When the neutral H interstitial in B2 nickel monoaluminide (space group Pm-3m) (32-atom supercell, Ni-rich conditions) is calculated with GGA-PBEsol, the E_f is 0.61 eV.
We ran r²SCAN on indium metal (space group Im-3m) and found that its lattice parameter along the a axis is 3.762 Å.
We ran GGA-PBE on the ordered ZnS0.75Se0.25 (010) surface (space group Cm) (7.8 Å slab) and found that its E_surf is 0.37 J/m^2.
We ran GGA-PBE on a neutral Al-on-Ga antisite (site 2 of 3) in ordered Ga0.5Al0.5N (space group P3m1) (48-atom simulation cell) and found that its mean outward displacement of first-shell atoms from the defect site is -0.052 Å and its largest displacement of a host atom is 0.062 Å.
We ran GGA-PBEsol on the Ta2Ti (0001) surface (space group P-3m1) (8.5 Å slab) and found that its density of states N(E) averaged over approximately E_F ± 0.2 eV is 1.671 states/eV per atom.
We ran r²SCAN+rVV10 on SnSTe (space group P3m1) (remark: doubtful: it includes the strain energy of another functional's geometry) and found that its enthalpy of formation is -0.26 eV per atom.
When the Ga2InN3 (010) surface (space group Cm) (15.0 Å slab) is calculated with PBE+D3(BJ), the EA is 4.35 eV.
We ran r²SCAN+D3(BJ)-ATM on N substituting for O (next to 2 Cd and 4 Mg) in Mg2CdZnO4 (space group P4/mmm) (1 in 16) (remark: doubtful: the moment doesn't fit the electron count, so bands are partly filled on this k-mesh) and found that its total spin magnetic moment of the cell is 0.630 μ_B and its largest local spin magnetic moment μ_spin is 0.263 μ_B.